{"compound": "Mn2CoPtNi12", "space_group": "I4/mmm", "method": "DFT (PBEsol)", "magnetization M [Bohr magnetons per atom]": 0.98}
{"compound": "BaSrRuSnO6", "space_group": "I-4", "method": "DFT-LDA", "magnetization M [Bohr magnetons per atom]": 0.20}
{"compound": "Fe2Si", "space_group": "Fmmm", "method": "r2SCAN meta-GGA", "magnetization M [Bohr magnetons per atom]": 1.09}
{"compound": "manganese monoantimonide", "space_group": "P6₃/mmc", "system": "(112̄0) slab, 4.0 Å thin film", "method": "DFT (PBEsol)", "magnetization M [Bohr magnetons per atom]": 1.47}